{"compound": "dissociative (e,2e) reaction of gas-phase TaF5(NH3) leading to neutral TaF4(NH3) and the F⁺ ion", "method": "CCSD(T)//ωB97X-D3(BJ)", "remark": "not checked against measurements", "thermochemical threshold at 0 K [eV]": 23.69}
{"compound": "SiO2(101) (α-cristobalite, 4.9 single silanols/nm²)", "system": "band of the bend of OH bonded to Si (the higher in wavenumber of 2 such; one mode per cell) at the reacting site before the step Hf-O-H* + AlMe3 → Hf-O-AlMe2* + CH4 (earlier: HfCl4 binds at O-H and loses Cl as HCl, then H2O replaces the grafted group's Cl with OH, releasing HCl (three times)), cell covering 1.6 square nanometres", "method": "GGA-PBEsol", "remark": "not checked against measurements", "I_IR per cell (E ⊥ surface) [km/mol]": 26}
{"compound": "hydroxylated m-ZrO2(-111) with 4.5 bridging OH/nm²", "system": "band of the Zr-O stretch of OH bonded to Zr (one mode per cell) at the reacting site after the step O-HfCl3* + H2O → O-HfCl2(OH)* + HCl (earlier: HfCl4 binds at O-H and loses Cl as HCl), cell covering 1.3 square nanometres", "method": "GGA-PBEsol", "remark": "the product may have lower forms", "average bond length for the stretching mode [Å]": 2.075}
{"compound": "the reaction HCHO* → HCO* + H* on Ru(0001) precovered with 1.9 (EtCp) per nm²", "system": "1.59 nm² cell", "method": "optB88-vdW//rev-vdW-DF2", "remark": "the same calculation in rev-vdW-DF2 missed its lab check on clean surfaces' barriers", "E_TS − E_IS, with the adsorbed reactant as initial state [eV]": 0.13}
{"compound": "unsupported (-111) nanosheet comprising 6 cationic layers of m-HfO2 (P21/c)", "system": "bare, doped with 2 N for O and 1 O vacancy per 44 Å² cell, dopants in the outermost cation layer", "method": "r2SCAN+rVV10", "remark": "not checked against measurements", "mean bond-vector displacement upon doping in cation plane 1 from the face nearest the dopants [Å]": 0.39, "mean bond-vector displacement upon doping in cation plane 2 from the face nearest the dopants [Å]": 0.06, "mean bond-vector displacement upon doping in cation plane 3 from the face nearest the dopants [Å]": 0.01, "mean bond-vector displacement upon doping in cation plane 4 from the face nearest the dopants [Å]": 0.01, "mean bond-vector displacement upon doping in cation plane 5 from the face nearest the dopants [Å]": 0.00, "mean bond-vector displacement upon doping in cation plane 6 from the face nearest the dopants [Å]": 0.00}
{"compound": "perovskite SrTiO3 with 2 Ba for Sr and 2 Hf for Ti in 8 formula units", "system": "one quasi-random cell, stress-free, space group Cc, pseudocubic axes a ≤ b ≤ c", "method": "GGA-PBEsol", "remark": "the same calculation in PBEsol on the r2SCAN+rVV10 structure missed its lab check", "ε_∞,aa": 5.57, "high-frequency dielectric constant along b": 5.57, "clamped-ion dielectric constant in the c direction": 5.32}
{"compound": "surface reaction Si2H6(ads) → 2 SiH3(ads) on Si-terminated NbSi2(10-12) with 3.9 N(CH3)2 per nm² coadsorbed", "system": "1.53 nm² of surface per periodic cell", "method": "rev-vdW-DF2", "remark": "this method missed its lab check on clean surfaces' barriers; the layer rearranges into a higher form than its reference, and a lower one may exist; an adsorbed state may be short-lived; an earlier saddle may be higher", "E_TS − E_IS, with the adsorbed reactant as initial state [eV]": 0.15}
{"compound": "Zn2SnO4 (P4122) with W replacing 12.5% of the Sn atoms, i.e. 1.5×10²¹ W atoms per cm³", "system": "periodically repeated neutral dopants, lattice constants fixed at the undoped r2SCAN values, no SOC", "method": "LAK on r2SCAN geometries", "remark": "not checked against measurements; dopant states pin the Fermi level, so the carrier count is an estimate", "centroid of the second-lowest majority-spin W d band in the conduction band, measured from the valence band maximum [eV]": 3.78, "E − E_V at the bottom of the second-lowest majority-spin W d conduction-band level [eV]": 3.65, "top of the second-lowest spin-majority W d sub-band lying in the conduction band relative to the valence band maximum [eV]": 3.94, "occupancy of the second-lowest spin-majority W d band inside the conduction band [%]": 0.0, "W weight of the second-lowest majority-spin W d level in the CB [%]": 65}
{"compound": "fluorinated α-Al2O3(1-102) with 8.2 terminal and 8.2 bridging F per nm²", "system": "etch step *AlF + *O + HCl(g) → *AlF-Cl + *O-H (HCl splitting its H-Cl bond), at a site with one Al that starts bonded to O at 1.83, O at 1.85, O at 1.88, O at 1.94, O at 2.00 and F at 1.93 Å, 1.22 nm² cell", "method": "HSE06-D3(BJ)//r2SCAN+rVV10", "remark": "not checked against measurements; the surface is metastable, as it has a lower form", "pre-reaction adsorption energy (negative = favorable) [eV]": -0.34}
{"compound": "TiB2", "space_group": "P6/mmm", "system": "dissolved Au, rich limits set by the pure elements or spontaneous vacancies, ignoring other compounds", "method": "PBEsol on r2SCAN geometries", "remark": "not checked against measurements; may not be converged with the cell's size; this route is in doubt", "activation energy for interstitial diffusion at equilibrium under Ti-rich conditions, referenced to the most stable site [eV]": 8.96, "activation energy for interstitial diffusion at equilibrium under B-rich conditions, referenced to the most stable site [eV]": 10.00}
{"compound": "pristine bixbyite Y2O3(111) surface", "system": "reaction Y* + CF3COOH(g) → Y(CF3COO)* + H* (on O) at a top Y atom (originally bonded to 5 O), simulation cell with a 1.94 nm² cross-section parallel to the surface", "method": "RPBE//r2SCAN+rVV10", "remark": "not checked against measurements; a state may be metastable", "reaction energy of the ligand's uptake [eV]": -2.00}
{"compound": "elementary step H2O* → OH* + H* on the Ir(111) surface precovered by 2.5 Me-amd nm⁻²", "system": "1.61 nm² cell, Me-amd: N,N'-dimethylacetamidinate", "method": "optB88-vdW//rev-vdW-DF2", "remark": "the same calculation in rev-vdW-DF2 missed its lab check on clean surfaces' barriers", "E_TS − E_IS, with the adsorbed reactant as initial state [eV]": 0.86, "reverse activation barrier from the separately adsorbed products [eV]": 0.59, "energy of the activated complex relative to the reactant in the gas phase [eV]": 0.24}
{"compound": "isolated Ti atom on a graphene sheet under 1.5% in-plane biaxial tensile strain", "method": "r2SCAN+rVV10", "adatom–C bond length (shortest) at the lowest-barrier diffusion transition state [Å]": 2.22, "elevation above the unadsorbed surface's outermost atom at the activated state of the easiest hop [Å]": 2.12, "Bader charge at the transition state of the lowest-barrier hop [e]": 0.70, "magnitude of the adatom's Hirshfeld magnetic moment (spin only) at the easiest hop's transition state [μB]": 2.87}
{"compound": "amorphous In-Ga-Zn oxide (In:Ga:Zn = 10:1:1)", "system": "In atom (bonded to 5 O at 2.03 to 2.22 Å), defect-free, quenched sample 6", "method": "LAK on r2SCAN geometries", "remark": "such values missed their lab check, which had only other elements; a learned potential made the glass", "¹¹⁵In quadrupole coupling C_Q (eQV_zz/h) [MHz]": 197}
{"compound": "zircon-type ZrSiO4", "system": "Y_Zr–Y_Zr center, charge -1, spin 1/2, about Cs symmetry, nucleus: O with 1 Si at 1.60 Å and 2 Zr at 2.15 to 2.30 Å, 2.65 Å from the atom with the most spin, mean of 2 alike", "method": "HSE", "¹⁷O hyperfine coupling (A_xx + A_yy + A_zz)/3 [MHz]": -2.79, "A_dip(¹⁷O) (A∥ = A_iso + 2A_dip) [MHz]": -8.69, "∫(ρ↑ − ρ↓) dV over the atom's Voronoi cell [electrons]": 0.047, "site-projected net spin of s character (PAW sphere) [electrons]": 0.001, "p-projected spin magnetization within the atom's PAW sphere [electrons]": 0.043}
{"compound": "AlF3 on the mixed aluminum/ruthenium-terminated RuAl (110) surface", "method": "optB88-vdW//rev-vdW-DF2", "remark": "the same calculation in rev-vdW-DF2 missed its lab check on binding energies", "Gibbs free energy change on adsorption (harmonic) at 200 °C and 10 Pa [eV]": -0.47, "Gibbs free energy change on adsorption (harmonic) at 300 °C and 10 Pa [eV]": -0.23, "Gibbs free energy change on adsorption (harmonic) at 400 °C and 10 Pa [eV]": 0.01}